DFT results

Calculations on interstitial H in amorphous In-Sn-Zn-O with an In:Sn:Zn atomic ratio of 4:1:1 (model 3 (150 atoms/cell)) with HISS + transition-state theory with r2SCAN prefactors (remark: a learned potential made the glass; the activation energy is too high, to judge by measurements on In-Ga-Zn oxides) yield a base-10 logarithm of the defect diffusivity in cm²/s at 100 °C in the +1 charge state of -21.8, a base-10 logarithm of the defect diffusivity in cm²/s at 200 °C in the +1 charge state of -17.0, a base-10 logarithm of the defect diffusivity in cm²/s at 300 °C in the +1 charge state of -14.0 and a base-10 logarithm of the defect diffusivity in cm²/s at 400 °C in the +1 charge state of -11.9.
Calculations on H_i in amorphous InGaZnO4 with a low mass density of 4.75 g/cm³ (average over samples) with HISS + transition-state theory with r2SCAN prefactors (remark: a learned potential made the glass; the activation energy is too high, to judge by measurements) yield a log10 D_eff [cm²/s] (T = 100 °C, E_F = CBM, trapping at q = -1) of -22.8, a log10 D_eff [cm²/s] (T = 200 °C, E_F = CBM, trapping at q = -1) of -18.3, a log10 D_eff [cm²/s] (T = 300 °C, E_F = CBM, trapping at q = -1) of -15.5 and a log10 D_eff [cm²/s] (T = 400 °C, E_F = CBM, trapping at q = -1) of -13.4.
Calculations on interstitial H in amorphous In-Mg oxide (In:Mg = 5:1) (145-atom sample no. 3) with HSE06 (relaxed in HSE06) + transition-state theory with r2SCAN prefactors (remark: a learned potential made the glass; the activation energy is too high, to judge by measurements on In-Ga-Zn oxides) yield a base-10 logarithm of the defect diffusivity in cm²/s at 100 °C in the +1 charge state of -18.4, a base-10 logarithm of the defect diffusivity in cm²/s at 200 °C in the +1 charge state of -14.8, a base-10 logarithm of the defect diffusivity in cm²/s at 300 °C in the +1 charge state of -12.4 and a base-10 logarithm of the defect diffusivity in cm²/s at 400 °C in the +1 charge state of -10.7.
Calculations on V_O in a-In-Ga-Zn-O (In:Ga:Zn = 2:1:1) (model 7 (171 atoms/cell)) with HISS + transition-state theory with r2SCAN prefactors (remark: a learned potential made the glass; not checked against measurements; corrected for the glass's own relaxation) yield a base-10 logarithm of the defect diffusivity in cm²/s at 100 °C in the +2 charge state of -21.4, a base-10 logarithm of the defect diffusivity in cm²/s at 200 °C in the +2 charge state of -17.0, a base-10 logarithm of the defect diffusivity in cm²/s at 300 °C in the +2 charge state of -14.1 and a base-10 logarithm of the defect diffusivity in cm²/s at 400 °C in the +2 charge state of -12.2.
Calculations on interstitial H in amorphous In-Ga-Zn oxide (In:Ga:Zn = 10:1:1) (177-atom sample no. 4) with HSE06 + transition-state theory with r2SCAN prefactors (remark: a learned potential made the glass; the activation energy is too high, to judge by measurements) yield a base-10 logarithm of the defect diffusivity in cm²/s at 100 °C in the +1 charge state of -20.9, a base-10 logarithm of the defect diffusivity in cm²/s at 200 °C in the +1 charge state of -17.0 and a base-10 logarithm of the defect diffusivity in cm²/s at 300 °C in the +1 charge state of -14.4.
Calculations on interstitial hydrogen in amorphous Ga2O3 (model 8 (180 atoms/cell)) with HSE06 (relaxed in HSE06) + transition-state theory with r2SCAN prefactors (remark: a learned potential made the glass; the activation energy is too high, to judge by measurements) yield a log10 D_eff [cm²/s] (T = 100 °C, E_F = CBM, trapping at q = -1) of -17.8, a log10 D_eff [cm²/s] (T = 200 °C, E_F = CBM, trapping at q = -1) of -14.3, a log10 D_eff [cm²/s] (T = 300 °C, E_F = CBM, trapping at q = -1) of -12.2 and a log10 D_eff [cm²/s] (T = 400 °C, E_F = CBM, trapping at q = -1) of -10.7.
Calculations on interstitial H in amorphous In-W-Zn-O with an In:W:Zn atomic ratio of 3:1:2 (model 6 (155 atoms/cell)) with r2SCAN + transition-state theory (remark: a learned potential made the glass; the activation energy is too high, to judge by measurements on In-Ga-Zn oxides) yield a log10 D_eff [cm²/s] (T = 100 °C, E_F = CBM, trapping at q = -1) of -19.6, a log10 D_eff [cm²/s] (T = 200 °C, E_F = CBM, trapping at q = -1) of -15.5, a log10 D_eff [cm²/s] (T = 300 °C, E_F = CBM, trapping at q = -1) of -12.8 and a log10 D_eff [cm²/s] (T = 400 °C, E_F = CBM, trapping at q = -1) of -11.0.